{"compound": "Cs2ZnF5", "space_group": "P4/mmm, No. 123", "method": "r2SCAN+SOC", "V/N [Å3/atom]": 21.3}
{"compound": "Ta5C2Ge2Sn", "space_group": "R3m, No. 160", "method": "optB88-vdW", "V/N [Å3/atom]": 18.3}